{"compound": "orthorhombic HfTi3N2", "space_group": "Amm2", "system": "species: Fe", "method": "DFT-r2SCAN", "driving force (−ΔE) for reaction with solid Fe [eV per Fe atom]": 0.33, "first-step iron uptake by weight of starting material [%]": 16.0}
{"compound": "cubic Ga7AlP8", "space_group": "F-43m", "method": "r2SCAN+rVV10", "volume per atom [Å³ per atom]": 20.1}
{"compound": "tetragonal MnNi6Zn", "space_group": "P4/mmm", "method": "r2SCAN, from the Fermi surface", "average plasma frequency [eV]": 5.52}
{"compound": "hexagonal Hf4TlC3", "space_group": "P63/mmc", "method": "DFT-r2SCAN", "elastic shear modulus [GPa]": 125, "Young's modulus [GPa]": 303}
{"compound": "monoclinic TaOI2(100) slab", "space_group": "C2/m", "method": "r2SCAN+rVV10", "electron affinity χ from a semilocal functional [eV]": 4.12, "ionisation energy I at the semilocal level [eV]": 5.22}
{"compound": "La2MgAl7", "space_group": "P-4m2", "method": "DFT-r2SCAN", "bulk modulus B [GPa]": 68}
{"compound": "anti-ThCr2Si2-type Ce2BiO2", "method": "r2SCAN+rVV10", "max. atomic moment [μ_B]": 0.77, "saturation magnetic polarisation J_s [T]": 0.00, "magnitude of the spin polarisation of the Fermi-level density of states [%]": 0.00}
{"compound": "Nb5Cu", "space_group": "P4/mmm", "method": "DFT-r2SCAN", "calculated electronic band gap [eV]": 0.00}
{"compound": "orthorhombic CaZrO3", "space_group": "Pnma", "system": "ion: Cu, by: interstitial, directions: 1", "method": "a search for hops corrected in HSE06 (with a learned potential, which alone relaxed some or all structures)", "HSE06 migration barrier of interstitial Cu along the lowest-energy path [eV]": 0.45}
{"compound": "tetragonal AlRu2O6", "space_group": "P42/mnm", "method": "DFT-r2SCAN", "max. atomic moment [μ_B]": 1.22, "saturation magnetic polarisation J_s [T]": 0.00, "magnitude of the spin polarisation of the Fermi-level density of states [%]": 0.00, "E(lowest non-FM order) − E(FM) [meV per magnetic atom]": -163}
{"compound": "tetragonal BaNb7O9", "space_group": "P4/mmm", "system": "interstitial carbon atom (C_i)", "method": "DFT-r2SCAN", "single-atom carbon binding energy in the host [eV]": 0.24, "partial atomic volume of a single added C atom [Å^3]": 6.2, "C-induced change in net cell magnetic moment (one atom added) [μ_B]": 0.00}
{"compound": "trigonal RbBa7Ta16O48", "space_group": "P-31m", "method": "r2SCANh", "magnetic moment [μB per atom]": 0.00}
{"compound": "Cu2ZnSiSeS3", "space_group": "Cm", "system": "(001) surface", "method": "r2SCAN+rVV10", "electron affinity χ from a semilocal functional [eV]": 3.29, "ionisation energy I at the semilocal level [eV]": 4.76}
{"compound": "CuPt-ordered GaAlAs2", "method": "a search for surface states (r2SCAN+rVV10)", "remark": "may differ on a face or cut of like energy", "calculated extension of empty surface states into the gap from the conduction band edge [eV]": 0.18, "calculated intrusion of filled surface bands into the bulk gap [eV]": 0.00, "calculated total in-gap energy width of surface states [eV]": 0.18}
{"compound": "Sr24CrHf3O32", "space_group": "P4/mmm", "method": "DFT-r2SCAN", "remark": "the magnetic order is undecided", "magnetic moment [μB per atom]": 0.03}
{"compound": "monoclinic BiAl(BO3)2", "space_group": "C2", "method": "r2SCAN+rVV10", "ρ_calc [g/cc]": 4.81, "formation energy ΔE_cp relative to the most competing phases [meV per atom]": 54, "E_coh [eV atom⁻¹]": 6.09}
{"compound": "monoclinic Nd3Pd5Sn5", "space_group": "C2/m", "system": "neutral tin vacancy (V_Sn)", "method": "DFT-r2SCAN", "remark": "4f moments left out", "M_tot(with vacancy) − M_tot(pristine) [μ_B]": 0.00}
{"compound": "tetragonal KCu9Si4(112) slab", "space_group": "I4/mcm", "method": "DFT-r2SCAN", "surface energy γ [J m⁻²]": 1.33}
{"compound": "orthorhombic KEr2CuSe4(130) slab", "space_group": "Cmcm", "method": "DFT-r2SCAN", "remark": "4f levels left out", "ionization energy [eV]": 4.53}
{"compound": "tetragonal MgNb5B2", "space_group": "I4/mcm", "method": "DFT-r2SCAN", "ρ_calc [g/cc]": 7.01, "E_coh [eV atom⁻¹]": 5.96, "density of states at the Fermi level [per eV per atom]": 0.658}
{"compound": "Na15Ba12PtAs16", "space_group": "Cm", "method": "r2SCAN+rVV10", "calculated electronic band gap [eV]": 0.00}
{"compound": "rhombohedral Sb2Se3", "method": "DFT-HSE06", "calculated electronic band gap [eV]": 0.38, "measured": "Sb2Se3 (phase not stated): band gap 1.2 eV (direct, approximate value)"}
{"compound": "tetragonal Fe4Ni5(301) slab", "space_group": "I4/mmm", "method": "the study of adsorption in BEEF-vdW (on RPBE's structures)", "σ_BEEF-vdW(ΔE_ads(H)) [eV]": 0.08, "σ_BEEF-vdW(ΔE_ads(S)) [eV]": 0.13, "σ_BEEF-vdW(ΔE_ads(H) − ΔE_ads(S)) [eV]": 0.12}
{"compound": "pyroxene CaZnGe2O6", "method": "HSE06 with spin-orbit coupling where it matters, at 300 K", "electron density-of-states effective mass (HSE06) [m₀]": 0.36}
{"compound": "tetragonal Zr8N5", "space_group": "P-4m2", "method": "DFT-r2SCAN", "crystal elongation from the Wulff construction": 1.01, "flatness of the crystal's equilibrium form": 1, "fractional area of the dominant set of symmetry-equivalent faces on the Wulff polyhedron [%]": 57, "surface energy weighted by Wulff facet area fractions [J m⁻²]": 1.734, "ΔE_f (5 nm particle) [eV atom⁻¹]": -1.296}
{"compound": "orthorhombic FeIn11Mo12O48", "space_group": "Cmmm", "method": "r2SCAN+U", "bulk modulus B [GPa]": 209}
{"compound": "Tl2AsSe", "space_group": "P4/mmm", "method": "DFT-r2SCAN", "formation enthalpy [eV atom⁻¹]": -0.09}
{"compound": "Pb2TeO5", "space_group": "C2/c", "method": "DFT-HSE06", "calculated electronic band gap [eV]": 3.37}
{"compound": "rhombohedral Lu3Pt4(3-2-12) slab", "space_group": "R-3", "method": "DFT-r2SCAN", "surface energy γ [J m⁻²]": 1.44}
{"compound": "sulvanite-type Cu3NbS4", "space_group": "P-43m", "method": "B3LYP", "calculated direct band gap [eV]": 3.49, "calculated E_gap with SO coupling [eV]": 3.02, "ρ_calc [g/cc]": 3.73, "formation energy ΔE_cp relative to the most competing phases [meV per atom]": -112}
{"compound": "monoclinic SrCaMgWO6", "space_group": "Pc", "method": "DFT-HSE06", "calculated electronic band gap [eV]": 4.74}
{"compound": "orthorhombic Nb3Sb5O15(100) slab", "space_group": "Pnc2", "method": "DD-RSH-CAM, as a correction to r2SCAN+rVV10", "remark": "the crystal distorts in a learned potential", "E_vac − E_VBM (DD-RSH-CAM) [eV]": 4.92, "DD-RSH-CAM electron affinity [eV]": 1.53}